Q: What does PBEsol give for a (1 1 2)-oriented surface of Pd2CuGa [#139]?
A: The surface formation energy is 1.50 J/m².

Q: What does r2SCAN give for a (10-11)-oriented surface of rhombohedral C3S [#160]?
A: The surface formation energy is 1.27 J/m².

Task: estimate the r2SCANh result for In2Ti2O7 [#227] (remark: without LO-TO splitting).
Answer: highest Γ-point phonon frequency 827 1/cm

Task: estimate the r2SCAN+rVV10 result for Au2HgZn2 [#139].
Answer: spin polarization of the current (negative for minority spin) 0.00 %, rms group velocity of electrons at the Fermi energy 12.86 10⁵ m/s, minimum plasma energy ħω_p over all directions 7.22 eV, resistivity × mean free path (ρλ) 9.2 10⁻¹⁶ Ω m², resistivity × electron MFP, best axis 8.2 10⁻¹⁶ Ω m² and resistivity times electron mean free path along the axis where the product is largest 12.3 10⁻¹⁶ Ω m²

Q: What does r2SCAN+rVV10 give for Zr2Ni2InBi [#122]?
A: The calculated energy band gap is 0.54 eV.

Task: estimate the HSE06 result for WO3 [I-43m].
Answer: calculated energy band gap 2.69 eV
When WO3 (P21/c) is measured, the band gap is 2.75 eV.

Task: estimate the r2SCAN result for Ti2IrCuGe2 [#122].
Answer: magnetic moment per atom 0.00 μB per atom

Q: What does r2SCAN give for NbWC2 [Pmm2]?
A: The atomic volume is 11.0 A^3/atom.

Task: estimate the r2SCAN with independent particles and HSE06's gap, at long wavelengths result for SiP4SeCl2 [#2] (gap: HSE06, wavelength: 589, thickness: 500).
Answer: index of refraction n(λ → ∞) at the independent-particle level 2.51 and long-wavelength birefringence in the independent-particle approximation 0.480

Task: estimate the r2SCAN, with independent particles result for TiWC2 [R-3m].
Answer: film k at 365 nm 3.22 and index of refraction of the film at 365 nm 3.51

Task: estimate the r2SCAN result for Y2BiThO4 [P4/mmm].
Answer: spectral width of the transparent region above the lowest plasmon frequency 0.76 eV, bandwidth of hyperbolic dispersion 1.66 eV, chroma 34, CIELAB L* 42, a* 33 and CIE 1976 colour parameter b* -10

Q: What does r2SCAN+rVV10 give for PbSnGeTe3 [#156]?
A: The magnetic moment per atom is 0.00 μB per atom.

Q: What does r2SCAN give for MnPtSi [F-43m]?
A: The median-to-maximum ratio of the plasma frequencies along the three principal axes is 1, the flat-surface absorptance averaged over the solar spectrum is 45 %, the luminous transmittance in daylight (10 nm film) is 49 %, the Q_LSP (−ε′/ε″) at 633 nm is 0.00, the power reflection coefficient at 633 nm is 30 % and the 633 nm reflectivity contrast between light polarizations is 0 points.

Task: estimate the r2SCAN result for ScAl9N10 [#156].
Answer: electronic dielectric constant 4.54, lowest zone-centre optical mode frequency 71 1/cm and maximum zone-center phonon frequency with LO-TO splitting 911 1/cm

Q: What does r2SCAN, of the electrons alone, at long wavelengths give for ScTaO4 (scandium orthotantalate) [#109]?
A: The linear birefringence is 0.079 and the optical index n is 2.186.

Q: What does HSE06 with spin-orbit coupling where it matters, at 300 K give for Sb2O3 [Fd-3m]?
A: The n-type DOS effective mass m_d* at the HSE06 level is 0.95 m₀.